Computed values

We ran PBEsol on ordered Hf0.25Zr0.25Ti0.5Si2 [Amm2] (+1% biaxial strain parallel to (001)) and found that its electronic density of states near the Fermi level (within about 0.4 eV) is 0.281 states/eV per atom, its strain energy is 3.041 meV atom⁻¹ and its ⟨σ∥⟩ (tension positive) is 3.190 GPa.
We ran HSE06@PBE on ordered In0.75Ga0.25Te0.25Se0.75 [P3m1] (+0.75% [11-20]/[1-100] shear strain) and found that its calculated energy gap is 0.6 eV.
We ran PET-OMat-S (machine-learned potential) on AlC2Cr4Ge [P-6m2] and found that its bulk modulus B0 is 173 GPa.
When a sheet of ordered W0.5Mo0.5S2 is calculated with HSE06@PBE, the electron affinity χ is 3.7 eV.
When InSc3O6 [Cm] (+1.2% biaxial strain in the (010) plane) is calculated with PBEsol, the harmonic average of the effective mass of holes over crystal directions is 2.671 m_e, the strain energy is 3.180 meV atom⁻¹ and the ⟨σ∥⟩ (tension positive) is 3.432 GPa.
When SnGeSi2O8 [C2] (-3% biaxial strain in the (001) plane) is calculated with LDA, the calculated smallest direct gap is 3.149 eV.
When Cu2GaAlO4 [P-3m1] (+0.5% uniaxial strain along [11-20]) is calculated with revTPSS, the conduction-band effective mass is 0.54 m_e.
We ran PBE on ordered Mg0.5Zn0.5S0.5Se0.5 [P3m1] (+2.4% biaxial strain parallel to (0001)) and found that its volume per atom is 25 Å³ per atom.
We ran PBE on InNa3 [I4/mmm] and found that its electronic density of states near the Fermi level (within about 0.2 eV) is 0.563 states/eV per atom and its mean Fermi velocity ⟨vF⟩ is 5.733 10⁵ m/s.
When F6K3Mo [Fm-3m] (at p = 15 GPa) is calculated with HSE06@PBE, the net spin moment is 0.3 Bohr magnetons per atom.
We ran MACE-MPA-0+D3(BJ) (machine-learned potential) on BrHfN [R-3m] (lattice parameters set to HfNCl values) and found that its lowest optical phonon frequency at Γ (imaginary shown as negative) is 93.13 cm^-1.
When N2TaW [P3m1] (-1.6% biaxial strain parallel to (0001)) is calculated with PBE, the electronic density of states near the Fermi level (within about 0.2 eV) is 0.628 states/eV per atom, the strain energy is 6.283 meV atom⁻¹ and the ⟨σ∥⟩ (tension positive) is -4.992 GPa.